Simulation summary

- In8N3As5 in Pmm2, neutral In vacancy (site 5 of 5), 32-atom cell, from the pure elements: PET-OMat-S (machine-learned potential) formation energy 2.55 eV
- Ti4AuZnC2 in P-6m2, B substituting for C, 1 in 8: HSE density of states within about 0.4 eV of the Fermi level 0.484 states/eV per atom
- ZrNb2N3 in P-6m2, C substituting for N (site 1 of 3), 1 in 24: OFR2 density of states within about 0.4 eV of the Fermi level 0.310 states/eV per atom
- Y2HfGa2 in P4/mbm: PET-OMAD-S (machine-learned potential) formation energy -0.48 eV/atom